crystal & symmetry & method & energy of mixing ΔE_mix (reference states: HfO2 and ZrO2, both in space group Pca21) [meV/atom] \\
\hline
HfZrO4 (HZO) & Pc & MACE-MPA-0+D3(BJ) (machine-learned potential) & 2.353 \\